(112̄0) PtNi₃Cu₂Al₄ surface (space group P3m1), 6.0 Å thick layer / DFT-r2SCAN / mean distance to the nearest neighbour 2.385 Å / distance between the film's outermost nuclei 4.126 Å / shortest distance between two atoms 2.336 Å
(110) Cu₂HgGeS₂Se₂ surface (space group Fmm2), 11.2 Å thick layer / DFT-r2SCAN / mean distance to the nearest neighbour 2.318 Å / distance between the film's outermost nuclei 11.00 Å / shortest distance between two atoms 2.170 Å
NbWAl6 (space group C2/m), (010) surface, 3.9 Å film / DFT-r2SCAN / mean distance to the nearest neighbour 2.604 Å / distance between the film's outermost nuclei 2.000 Å / shortest distance between two atoms 2.548 Å
(101) Ru₄CuAl₅ surface (space group P4/mmm), 11.8 Å thick layer / DFT-r2SCAN / mean distance to the nearest neighbour 2.510 Å / distance between the film's outermost nuclei 11.08 Å / shortest distance between two atoms 2.436 Å
(112̄0) SrCuAs surface (space group P6₃/mmc), 6.3 Å thick layer / DFT-r2SCAN / mean distance to the nearest neighbour 2.589 Å / distance between the film's outermost nuclei 4.403 Å / shortest distance between two atoms 2.326 Å
(010) ordered Mg₀.₅Zn₀.₅Te surface (space group Pna2₁), 13.3 Å thick layer / DFT-HSE06 / mean distance to the nearest neighbour 2.661 Å / distance between the film's outermost nuclei 11.64 Å / shortest distance between two atoms 2.571 Å
(110) Sc₆S₅ surface (space group C2/m), 10.3 Å thick layer / DFT-r2SCAN / mean distance to the nearest neighbour 2.497 Å / distance between the film's outermost nuclei 9.117 Å / shortest distance between two atoms 2.426 Å
Cs3AgF4 (space group Immm), (100) surface, 4.0 Å film / DFT-HSE06 / mean distance to the nearest neighbour 2.538 Å / distance between the film's outermost nuclei 3.793 Å / shortest distance between two atoms 2.368 Å
WB4 (space group P63/mmc), (10-10) surface, 7.6 Å film / DFT-r2SCAN / mean distance to the nearest neighbour 1.798 Å / distance between the film's outermost nuclei 5.793 Å / shortest distance between two atoms 1.651 Å
(100) RuSnSe surface (space group P2₁/c), 11.8 Å thick layer / DFT-r2SCAN / mean distance to the nearest neighbour 2.479 Å / distance between the film's outermost nuclei 9.463 Å / shortest distance between two atoms 2.398 Å
(100) YbCu₂Si₂ surface (space group I4/mmm), 3.9 Å thick layer / DFT-r2SCAN / mean distance to the nearest neighbour 2.431 Å / distance between the film's outermost nuclei 2.210 Å / shortest distance between two atoms 2.324 Å
(0001) AmCl₃ surface (space group P6₃/m), 8.2 Å thick layer / DFT-PBEsol / mean distance to the nearest neighbour 2.686 Å / distance between the film's outermost nuclei 6.823 Å / shortest distance between two atoms 2.661 Å